Si<sub>2</sub>CGe (P3m1), As<sub>C</sub> center (site 2 of 2), substituted fraction x = 1/8 / PW91 / DOS near E<sub>F</sub> (about ±0.4 eV) 0.131 states/eV per atom
CoCuAl (F-43m) / DFT-PBEsol / DOS near E<sub>F</sub> (about ±0.2 eV) 1.040 states/eV per atom / Fermi-surface average of v<sub>F</sub> 2.601 10⁵ m/s / spin polarisation in the vicinity of the Fermi level -40.59 % / largest on-site spin moment 0.657 Bohr magnetons
(100)-oriented SiGeO<sub>4</sub> surface (P2<sub>1</sub>), 4.4 Å thick film / DFT-PBE / ionization potential 8.43 eV
(010)-oriented LiAg<sub>3</sub>Br<sub>4</sub> surface (C2/m), 10.2 Å thick film / DFT-PBE / average distance from each atom to its closest neighbor 2.655 Å / vertical distance between the film's topmost and bottommost nuclei 8.891 Å / shortest nearest-neighbor distance 2.419 Å